AuCuNi4Sn2 (R-3m, No. 166), neutral Ni-on-Sn antisite, vs. pure elements, 32 atoms/cell by DFT (r2SCAN) → formation energy 1.2 eV
CdNaP (P63mc, No. 186), Cd-site Li, 1 in every 8 substituted by DFT (r2SCAN) (remark: doubtful: it includes the strain energy of another functional's geometry) → substitution energy 0.1 eV
Hf2CrN3 (Fmmm) by DFT (PBEsol) → density of states within about 0.4 eV of the Fermi level 0.315 states/eV per atom, spin polarisation near the Fermi level 1.86 %, largest spin moment on one atom 2.555 μB
CdO (Fm-3m), (110) surface, 6.6 Å film by DFT (r2SCAN) → surface energy 1.5 J/m2; vs observed: CdO (Fm-3m): mean surface energy 0.5 J/m² (rough surface enthalpy from heat of dissolution of powder, heat of solution calorimetry)
rutile iridium oxide, Ir-site Al, 1 in every 8 substituted by DFT (r2SCAN) → lattice constant a 4.493 Å, lattice constant c 3.132 Å, mean distance from the doped site to its 6 nearest neighbours 1.915 Å, change in volume per atom -2.070 %
manganese phosphorus triselenide (C2/m, No. 12), atomically thin sheet, 2-layer by DFT (LDA) → work function 5.0 eV
ordered Hf0.5Zr0.5S1.5Se0.5 (Pm, No. 6), neutral Se-on-S antisite (site 3 of 3), 24-atom simulation cell by PBE+D3(BJ) → computed widest gap near the Fermi level 0.529 eV, computed gap between filled and empty levels 0.529 eV
ordered MgS0.5Te0.25Se0.25 (Pm, No. 6) by PET-MAD-S 1.6+D3(BJ) (machine-learned potential) → shear modulus (Hill average) 17.51 GPa, Young's modulus (Hill average) 46.98 GPa, highest zone-centre vibration of the computed cell 372.6 cm⁻¹, Poisson's ratio (Hill average) 0.342, longitudinal speed of sound in a polycrystal 4.944 km/s, transverse speed of sound in a polycrystal 2.423 km/s